| Crystal | Case | Method | Remark | Adsorbate-modified work function [eV] |
|---|---|---|---|---|
| bare Ru(0001) slab | intact adsorbed RuCpEt(CO)2, at a coverage of 0.99/nm² | r2SCAN on r2SCAN+rVV10 geometries | at best metastable, as a reacted form is lower | 3.95 |
| bare Mo(110) slab | intact adsorbed SiH3(NiPr2), at a coverage of 0.89/nm² | r2SCAN on r2SCAN+rVV10 geometries | at best metastable, as a reacted form is lower | 3.52 |
| bare Ir(111) | intact adsorbed GaCl3, coverage 0.98 per nm² | r2SCAN on r2SCAN+rVV10 geometries | at best metastable, as a reacted form is lower | 6.00 |
| bare NiAl(110) | intact adsorbed N2H4, coverage 1.08 per nm² | r2SCAN on r2SCAN+rVV10 geometries | - | 4.30 |
| clean TiN(100) | intact adsorbed TiCl4, at a coverage of 0.86/nm² | r2SCAN on r2SCAN+rVV10 geometries | - | 3.95 |
| bare Cu(111) slab | intact adsorbed SiHMe3, at a coverage of 1.14/nm² | r2SCAN on r2SCAN+rVV10 geometries | - | 3.90 |
| bare Rh(111) slab | reacted O3 (split into O (on Rh) and O2 (on Rh)), at a coverage of 1.01/nm² | r2SCAN on r2SCAN+rVV10 geometries | other products may be lower | 5.56 |